| crystal | symmetry | case | functional | remark | defect formation energy [eV] |
|---|---|---|---|---|---|
| Cu2FeSiSe4 | Fmm2 | neutral point defect Vac_Si, 32-atom simulation cell, with respect to the elemental phases | DFT-r2SCAN | - | 2.31 |
| zirconium tungsten molybdenum sulfide (ZrWMo2S8) | P-6m2 | neutral point defect Vac_Mo, 36-atom simulation cell, with respect to the elemental phases | OFR2 | doubtful: it includes the strain energy of another functional's geometry | 5.90 |
| ordered Ga0.5Al0.5P | P3m1 | neutral point defect Vac_Al (site 3 of 4), 48-atom simulation cell, with respect to the elemental phases | MACE-MPA-0 (machine-learned potential) | - | 3.98 |
| ordered In0.6Ga0.4Te | C2/m | neutral point defect Te_Ga, 30-atom simulation cell, with respect to the elemental phases | PET-OMat-S (machine-learned potential) | - | 0.54 |